First-principles data

C$_{10}$H$_{15}$NO$_2$S in P2$_1$ | r²SCAN+rVV10 | hole effective mass at 6 degrees from the direction perpendicular to the ab plane 3.0 m₀ | effective mass of holes at 6° to the a-axis 16 m₀ | hole eff. mass (b direction) 23 m₀
lanthanum cobalt platinum carbide (La$_2$CoPtC) in P4/mmm | r²SCAN | Co quadrupolar coupling magnitude 85.6 MHz | frequency of the uppermost Co NQR line 18.3 MHz | EFG V$_{zz}$ (C) -2.96 ×10²¹ V/m² | EFG asymmetry (C) 0.00
ordered MgHf$_{0.5}$Ti$_{0.5}$ in R3m | r²SCAN | intraband plasma frequency 3.05 eV | rms Fermi velocity ⟨v_F²⟩^(1/2) 3.92 ×10⁵ m/s | ρ$_{0λ}$ product 21.6 ×10⁻¹⁶ Ω m² | lowest Drude plasma frequency 1.90 eV | max. plasma freq. 3.49 eV | best-axis ρλ 16.7 ×10⁻¹⁶ Ω m²
niobium aluminum antimonide (Nb$_2$AlSb$_3$) in P$\bar{4}$m2 | r²SCAN | 4d orbital population per Nb atom (occupied states) 4.6 | Nb 4d-band center vs. E$_F$ (occupied states) -2.44 eV | 3p orbital population per Al atom (occupied states) 2.1 | 5s orbital population per Sb atom (occupied states) 1.5 | Sb 5s-band center vs. E$_F$ (occupied states) -10.11 eV | 5p orbital population per Sb atom (occupied states) 3.3